We ran DFT-LDA on TiSnSi2S8 (P-42m) (remark: doubtful: it includes the strain energy of another functional's geometry) and found that its formation energy referenced to the P-4m2 phases of SnSiS4 and TiSiS4 is 7.839 meV/atom. We ran DFT-LDA on TiSn3Si4S16 (I-4m2, tetragonal) (remark: doubtful: the cell and its end members may not have kept one structure) and found that its formation energy referenced to the P-4m2 phases of SnSiS4 and TiSiS4 is 6.496 meV/atom.